Relaxed structures from a DFT study of a free-standing (111) film of 5 cation layers cut from rhombohedral (R3) HfO2; indexed on a 5.1 × 5.1 × 5.1 Å cell, at -1.5% biaxial strain, bare, faces named by its polarization as cut

They can include metastable forms, forms that only their symmetry keeps from distorting, and reference structures, such as a clean host or a free molecule. Many lattices were held, and may come from another functional. Learned potentials proposed many of the starting structures, and made any amorphous part.

A film (20 Hf and 40 O atoms), relaxed in r2SCAN+rVV10:
60
Lattice="7.0249 0 0 3.5125 6.0838 0 0 0 27.7" pbc="T T F"
O 3.501 5.921 7.009
O 7.014 5.922 7.008
O 5.258 3.08 7.147
O 8.771 3.081 7.146
Hf 1.746 0.955 7.903
Hf 5.258 0.955 7.903
Hf 3.502 4.024 7.879
Hf 7.015 4.024 7.879
O 3.501 1.843 8.567
O 7.015 1.843 8.565
O 5.258 5.146 8.744
O 8.77 5.145 8.745
O 3.503 3.884 9.975
O 7.014 3.883 9.976
O 1.745 1.134 10.171
O 5.259 1.135 10.17
Hf 5.258 5.057 10.821
Hf 8.771 5.057 10.82
Hf 3.502 2.006 10.858
Hf 7.014 2.006 10.858
O 3.501 5.923 11.484
O 7.015 5.924 11.481
O 5.257 3.186 11.719
O 8.771 3.187 11.718
O 3.501 1.879 12.965
O 7.015 1.881 12.964
O 5.259 5.257 13.211
O 8.769 5.257 13.213
Hf 5.258 3.081 13.809
Hf 8.77 3.081 13.81
Hf 3.502 0.027 13.891
Hf 7.014 0.027 13.89
O 3.502 3.934 14.487
O 7.013 3.933 14.49
O 1.744 1.227 14.736
O 5.259 1.228 14.735
O 3.501 6.005 15.982
O 7.015 6.006 15.981
O 5.257 3.267 16.219
O 8.772 3.268 16.216
Hf 1.745 1.103 16.842
Hf 5.258 1.102 16.842
Hf 3.502 4.134 16.879
Hf 7.014 4.134 16.879
O 3.501 1.972 17.532
O 7.015 1.974 17.528
O 5.259 5.308 17.723
O 8.769 5.307 17.724
O 3.504 4.047 18.955
O 7.014 4.046 18.956
O 1.744 1.264 19.135
O 5.259 1.265 19.133
Hf 3.501 2.153 19.797
Hf 7.013 2.152 19.798
Hf 5.257 5.168 19.82
Hf 8.771 5.168 19.82
O 3.502 0.028 20.553
O 7.014 0.027 20.554
O 5.258 3.269 20.692
O 8.773 3.27 20.691
